Calculated properties

- NiPt$_4$U [#216]: GGA-PBEsol (remark: doubtful: the cell and its end members may not have kept one structure) energy of mixing from UPt5 and UNi5 in the F-43m structure 84.63 meV/atom
- Ni$_4$PtU [#160]: HSE (remark: doubtful: it includes the strain energy of another functional's geometry) energy of mixing from UPt5 and UNi5 in the F-43m structure 0.900 meV/atom